| formula | space group | case | method | remark | result |
|---|---|---|---|---|---|
| CaPd4In2(100) surface | P42/mnm | slab thickness = 7.8 Å | DFT (PBEsol) | - | calculated band-gap energy 0.00 eV |
| Rh3Sn7 | Im-3m | neutral vacant rhodium site, 40-atom host supercell, Sn-rich regime | hybrid DFT (HSE06) | doubtful: it includes the strain energy of another functional's geometry | formation energy E_f 1.45 eV |
| Zr2VN2 | C2/m | - | DFT (PBEsol) | - | bulk elastic modulus 216 GPa |
| W2MoS6 | Cm | sheet, 1 layer | r²SCAN+D3(BJ) | - | electron affinity χ 4.17 eV |